Simulation summary

RbTbZnTe₃ (Cmcm, orthorhombic) was studied in r²SCAN+rVV10, where its bulk modulus equals 23 GPa.
Within Meep, on r²SCAN+U with the gap of HSE06, CaLa2Cu2O6 (I4/mmm) is found to have a 193 nm extinction ratio as a wire-grid polarizer of 13.2 dB and a 193 nm transmittance as a wire-grid polarizer of 43 %.
A (010)-oriented surface of Ag₂ZnSiS₄ (Pc, monoclinic) was studied in r²SCAN+rVV10, where its ionization potential equals 6.13 eV.
Within r2SCAN, a (111̄)-oriented surface of Cu₂ZnSiTe₃S (Cm, monoclinic) is found to have an E_surf of 0.41 J/m².
Sc₃S₄ (R3m, rhombohedral) was studied in r2SCAN, where its width of the photon-energy range with indefinite permittivity equals 0.53 eV, its chroma C* equals 10, its CIE L* equals 53, its CIELAB red–green component equals -6, its CIELAB b* equals -8 and its minimum plasma energy over polarizations equals 0.19 eV.
GdPt3Si (P4mm) was studied in r²SCAN+rVV10 (remark: the magnetic order is undecided), where its net magnetic moment μ equals 0.00 μB per atom.
CaNdAlO₄ (I4mm, tetragonal) was studied in r2SCAN, where its bulk modulus equals 176 GPa.
Within r²SCAN+U, BaAg2O4 (I41/a) is found to have an atomic volume of 15.1 Å³ per atom.
Within perturbation theory (r²SCAN), SrBiO2I (Cmcm) is found to have a clamped-ion permittivity ε∞ used for AMSET transport calculations of 4.6.
Within r²SCAN+rVV10, Ag₂CdSnSeS₃ (Cm, monoclinic) is found to have a m*e along the lightest axis of 0.11 m0, an electron effective mass in the heaviest direction of 0.14 m0, a vertical energy gap from the conduction band edge to the next band up of 2.26 eV, a minimum CB to CB+1 separation ΔE_min around the CBM of 2.16 eV, a splitting between the spin-up and spin-down conduction band minima of 0.00 eV and a smallest principal effective mass of holes of 0.35 m0.
2H-LiNbS₂ was studied in r²SCAN+rVV10, where its D_calc equals 4.34 g cm⁻³, its formation energy with respect to competing phases equals -66 meV per atom and its cohesive energy per atom equals 5.16 eV per atom.
A (112)-oriented surface of PbPr₂S₄ (I4̄2d, tetragonal) was studied in r²SCAN+rVV10, where its E_surf equals 0.78 J/m².